transition-state theory on optB88-vdW//r2SCAN+rVV10 (no better than guessing on published processes) predicts that the initial uptake of trichloro(cyclopentadienyl)hafnium after the inhibitor aniline (100 Pa; a full layer wherever it stays) on bare W(110) surface relative to amorphous SiO₂ with 4.1 OH nm⁻² (p_precursor = 10 Pa) (remark: r2SCAN+rVV10 missed its lab check on sticking probabilities; first steps on ideal surfaces, not a film's selectivity; one patch of a glass that a learned potential made; the limits are for a further step that takes 1 s or no time; the slab has a lower form; this approach missed its lab check on selectivity; uptake on SiO2 may be too low; uptake on W(110) may be too high) has a lower limit of log10 of the uptake rate on W(110) over that on SiO2 (150 °C) of -2.6, a lower limit of log10 of the uptake rate on W(110) over that on SiO2 (250 °C) of -2.3, a lower limit of log10 of the uptake rate on W(110) over that on SiO2 (350 °C) of -1.8, a upper limit of log10 of the uptake rate on W(110) over that on SiO2 (150 °C) of 0.2, a upper limit of log10 of the uptake rate on W(110) over that on SiO2 (250 °C) of 0.9 and a upper limit of log10 of the uptake rate on W(110) over that on SiO2 (350 °C) of 1.5.